DFT results

HSE06 ΔSCF predicts that an Al atom (bonded to 1 H at 1.52 Å and 3 O at 1.74 to 1.80 Å; bonded to the added H; 2.4 Å into the amorphous Al2O3 from the interface at the Si face (0001) of 4H-SiC) at interstitial H (charge -1; 2.9 Å into the amorphous Al2O3 from the interface at the Si face (0001) of 4H-SiC) in a stack of Al2O3 on 4H-SiC(0001) (remark: atoms' shifts narrowly missed their lab check; one small model of the interface; includes a wider rearrangement of the stack; the frozen core made Al's shifts 12% off in test molecules) has an Al 2p BE shift (reference: mean peak position inside the amorphous Al2O3, defect absent) of -1.14 eV.

HSE06 ΔSCF on r2SCAN geometries gives La-site Ca in rhombohedral LaAlO3 [R-3c, #167] (charge -1, atom: Al with 6 O at 1.89 to 1.92 Å, 3.3 Å from the defect) (remark: such values missed their lab check, which had only other elements) a change in aluminum 2p binding energy from its perfect-crystal value of -0.13 eV.

HSE06 ΔSCF on r2SCAN geometries gives Al-site Au in aluminum nitride (AlN) (charge -2, atom: Al with 4 N at 1.81 to 1.91 Å, 3.1 Å from the defect) (remark: such values missed their lab check, which had only other elements) a change in aluminum 2p binding energy from its perfect-crystal value of -1.18 eV.

r2SCAN ΔSCF predicts that an Al atom (bonded to 3 O at 1.81 to 1.83 Å and 1 Mo at 2.70 Å; 2.3 Å into the amorphous Al2O3 from the electrode's outer plane) in a stack of amorphous Al2O3 film between (110)-oriented molybdenum electrodes (remark: atoms' shifts narrowly missed their lab check; one small model of the interface; the stack has a lower, rebuilt form; the shift's zero is unsure by a few tenths of an eV; the frozen core made Al's shifts 12% off in test molecules) has an Al 2p core-level shift with respect to the mean binding energy in a-Al2O3 3–5.5 Å from the metal of -1.36 eV.

HSE06 ΔSCF gives an Al atom (bonded to 4 N at 1.80 to 1.91 Å; 1.8 Å from the defect's centre; 1.4 Å into the Al0.25Ga0.75N from the interface at the N face (000-1) of Al0.25Ga0.75N) at an N dangling bond (backed by two Al and one Ga) (charge -1; 1.1 Å into the Al0.25Ga0.75N from the interface at the N face (000-1) of Al0.25Ga0.75N) in a stack of Al0.25Ga0.75N capped with SiO2 on its polar surfaces (remark: atoms' shifts narrowly missed their lab check; one small model of the interface; the frozen core made Al's shifts 12% off in test molecules) an Al 2p core-level shift (CLS) referenced to the same atom in the defect-free cell of -1.09 eV.

HSE06 ΔSCF gives an Al atom (bonded to 5 O at 1.79 to 2.05 Å; 2.1 Å from the defect's centre; 2.0 Å into the amorphous Al2O3 from the interface) at an O vacancy (charge +2; 2.8 Å into the amorphous Al2O3 from the interface) in a stack of Al2O3 film on the Si(001) substrate (remark: atoms' shifts narrowly missed their lab check; one small model of the interface; includes a wider rearrangement of the stack; the frozen core made Al's shifts 12% off in test molecules) an Al 2p BE shift (reference: mean peak position inside the amorphous Al2O3, defect absent) of 1.06 eV.

r2SCAN ΔSCF on HSE06 geometries gives an Al atom (bonded to 4 O at 1.76 to 1.81 Å; 2.3 Å from the defect's centre; 4.7 Å into the amorphous Al2O3 from the interface at the Ga face (0001) of GaN) at interstitial H (charge +1; 2.6 Å into the amorphous Al2O3 from the interface at the Ga face (0001) of GaN) in a stack of GaN(0001)–Al2O3 interface structure (remark: atoms' shifts narrowly missed their lab check; one small model of the interface; the glass has partly ordered; the frozen core made Al's shifts 12% off in test molecules) an Al 2p core-level shift (CLS) referenced to the same atom in the defect-free cell of 0.93 eV.

r2SCAN ΔSCF gives the La-Si pair (La_Al–Si_Al) in α-Al2O3 [R-3c, #167] (charge -1, atom: Al with 6 O at 2.00 to 2.04 Å and 1 Si at 2.30 Å, 2.3 Å from the defect) (remark: such values missed their lab check, which had only other elements) a change in aluminum 2p binding energy from its perfect-crystal value of -0.94 eV, an Al 2p initial-state CLS vs. defect-free bulk of -0.54 eV and a core-hole screening component of the aluminum 2p XPS chemical shift vs. the defect-free crystal of -0.40 eV.

r2SCAN ΔSCF on HSE06 geometries gives an Al atom (bonded to 4 O at 1.72 to 1.80 Å; 2.0 Å from the defect's centre; 3.2 Å into the amorphous Al2O3 from the interface) at an O vacancy with added 2 H (charge +4; 2.4 Å into the amorphous Al2O3 from the interface) in a stack of amorphous Al2O3 film on amorphous SiO2 (remark: atoms' shifts narrowly missed their lab check; one small model of the interface; includes a wider rearrangement of the stack; an unsure alignment; atoms move off their sites; the passivant doesn't stay bonded at the defect; the frozen core made Al's shifts 12% off in test molecules) an Al 2p BE shift (reference: mean peak position inside the amorphous Al2O3, defect absent) of 1.61 eV.